## GaO₆Pb₂V (space group No. 25)
DFT-PBEsol results
volume: 13 A^3/atom